{"compound": "Ba3OS2", "space_group": "P-3m1", "system": "O_i^{0}, vs. pure elements, 24 atoms/cell", "method": "SevenNet-0 (machine-learned potential)", "formation energy [eV]": -0.68}
{"compound": "Y3MgC", "space_group": "Pm-3m", "system": "v_C^{0}, vs. pure elements, 40 atoms/cell", "method": "r²SCAN", "formation energy [eV]": 1.21}
{"compound": "Ni2W", "space_group": "Immm", "system": "v_Ni^{0}, Ni-rich environment, 27 atoms per supercell", "method": "GAM", "remark": "doubtful: it includes the strain energy of another functional's geometry", "formation energy [eV]": 3.37}
{"compound": "H2Cd2O3", "system": "v_O^{0} (6-fold site) in a sheet, vs. pure elements, 28 atoms/cell", "method": "GGA-PBEsol", "formation energy [eV]": 3.00}
{"compound": "GaIn5P3As3", "space_group": "Pm", "system": "v_In^{0} (site 4 of 5), vs. pure elements, 24 atoms/cell", "method": "DFT-LDA", "remark": "doubtful: it includes the strain energy of another functional's geometry", "formation energy [eV]": 4.01}
{"compound": "CoPSe", "space_group": "P213", "system": "Co_Se^{0}, vs. pure elements, 48 atoms/cell", "method": "r²SCAN+rVV10", "formation energy [eV]": 3.60}
{"compound": "NbS2F2", "space_group": "P-1", "system": "v_Nb^{0}, vs. pure elements, 30 atoms/cell", "method": "r²SCAN+D3(BJ)", "formation energy [eV]": 6.05}
{"compound": "ordered Mg0.5Cd0.25Zn0.25O", "space_group": "Cm", "system": "H_i^{0}, vs. pure elements, 32 atoms/cell", "method": "SevenNet-l3i5 (machine-learned potential)", "formation energy [eV]": 0.53}
{"compound": "Al3GaN3As", "space_group": "P3m1", "system": "v_N^{0} (next to 1 Al and 3 Ga), vs. pure elements, 32 atoms/cell", "method": "PET-OMAD-S (machine-learned potential)", "formation energy [eV]": 3.63}
{"compound": "Al4AgLaGe2", "space_group": "R-3m", "system": "Ge_Al^{0} (4-fold site), vs. pure elements, 32 atoms/cell", "method": "rev-vdW-DF2", "remark": "doubtful: it includes the strain energy of another functional's geometry", "formation energy [eV]": 0.92}
{"compound": "Al4In2N5As", "space_group": "P3m1", "system": "v_Al^{0} (site 2 of 4), vs. pure elements, 48 atoms/cell", "method": "r²SCAN", "remark": "doubtful", "formation energy [eV]": 0.58}
{"compound": "AuAlS2", "space_group": "P42/m", "system": "neutral Al vacancy, 32-atom cell, from the pure elements", "method": "HSE", "remark": "doubtful: it includes the strain energy of another functional's geometry", "formation energy [eV]": 6.28}
{"compound": "GaAu2LaSi", "space_group": "P4/nmm", "system": "v_Si^{0}, vs. pure elements, 40 atoms/cell", "method": "GGA-PBEsol", "formation energy [eV]": 2.04}
{"compound": "YScAs2O8", "space_group": "I-4m2", "system": "neutral O vacancy (site 2 of 2), 48-atom cell, from the pure elements", "method": "r²SCAN", "formation energy [eV]": 2.68}
{"compound": "Al5NiPt3", "space_group": "P3m1", "system": "Al_Ni^{0}, vs. pure elements, 36 atoms/cell", "method": "HSE", "remark": "doubtful: it includes the strain energy of another functional's geometry", "formation energy [eV]": -1.94}
{"compound": "Mg2Cd2S3Se", "space_group": "Cmmm", "system": "neutral H interstitial, 32-atom cell, from the pure elements", "method": "r²SCAN+D3(BJ)-ATM", "formation energy [eV]": 1.55}
{"compound": "NiTeS2", "space_group": "R-3m", "system": "v_Te^{0}, vs. pure elements, 28 atoms/cell", "method": "GGA-PBEsol", "formation energy [eV]": -0.21}
{"compound": "GaAgSc", "space_group": "P31m", "system": "Sc_Ga^{0}, vs. pure elements, 27 atoms/cell", "method": "PET-MAD-S 1.6 (machine-learned potential)", "formation energy [eV]": 0.35}
{"compound": "PdHfGe", "space_group": "P63mc", "system": "v_Hf^{0}, vs. pure elements, 36 atoms/cell", "method": "r²SCAN+SOC", "remark": "doubtful: it includes the strain energy of another functional's geometry", "formation energy [eV]": 3.08}
{"compound": "Ru3TaB", "space_group": "Pm-3m", "system": "Ta_Ru^{0}, vs. pure elements, 35 atoms/cell", "method": "r²SCAN", "formation energy [eV]": 1.59}
{"compound": "Hg5ZnSeTe5", "space_group": "P1", "system": "neutral Zn-on-Hg antisite (site 3 of 5), 36-atom cell, from the pure elements", "method": "r²SCAN", "formation energy [eV]": -0.68}
{"compound": "V2Ti2MoC5", "space_group": "R3m", "system": "neutral C vacancy (site 2 of 5), 40-atom cell, from the pure elements", "method": "r²SCAN", "formation energy [eV]": 0.13}
{"compound": "ZrSc2S3", "space_group": "P63/mmc", "system": "Sc_i^{0}, vs. pure elements, 36 atoms/cell", "method": "GGA-PBEsol", "formation energy [eV]": 3.87}
{"compound": "InB5P3As3", "space_group": "Cm", "system": "v_As^{0} (next to 4 B), vs. pure elements, 36 atoms/cell", "method": "TPSS", "remark": "doubtful: it includes the strain energy of another functional's geometry", "formation energy [eV]": 3.69}
{"compound": "ZnHg3Cd2S6", "space_group": "P3m1", "system": "v_Hg^{0} (site 2 of 3), vs. pure elements, 48 atoms/cell", "method": "PET-OMAD-S (machine-learned potential)", "formation energy [eV]": 2.27}
{"compound": "Sn3CdMg2O6", "space_group": "Cm", "system": "v_Mg^{0} (site 2 of 2), vs. pure elements, 48 atoms/cell", "method": "MS0", "remark": "doubtful: it includes the strain energy of another functional's geometry", "formation energy [eV]": 7.08}
{"compound": "CdPb5Se3Te3", "space_group": "P1", "system": "Se_Te^{0} (next to 1 Cd and 5 Pb), vs. pure elements, 24 atoms/cell", "method": "HSE", "remark": "doubtful: it includes the strain energy of another functional's geometry", "formation energy [eV]": -0.33}
{"compound": "Al6As5Sb", "space_group": "Pmm2", "system": "Sb_i^{0}, vs. pure elements, 48 atoms/cell", "method": "PET-OMat-S (machine-learned potential)", "formation energy [eV]": 3.57}
{"compound": "AlPtCo5Mo", "space_group": "Amm2", "system": "v_Co^{0} (site 3 of 3), vs. pure elements, 32 atoms/cell", "method": "r²SCAN", "remark": "doubtful: it includes the strain energy of another functional's geometry", "formation energy [eV]": 1.32}
{"compound": "SnPbSSe", "space_group": "R3m", "system": "v_Sn^{0} (next to 6 Se), vs. pure elements, 32 atoms/cell", "method": "GGA-PBEsol", "formation energy [eV]": 1.39}
{"compound": "Al4NP2As", "space_group": "Cm", "system": "v_P^{0} (site 2 of 2), vs. pure elements, 32 atoms/cell", "method": "PET-OMat-S (machine-learned potential)", "formation energy [eV]": 3.11}
{"compound": "Pd2Au2AgCu2", "space_group": "C2/m", "system": "neutral Pd vacancy, 28-atom cell, from the pure elements", "method": "r²SCAN", "formation energy [eV]": 1.10}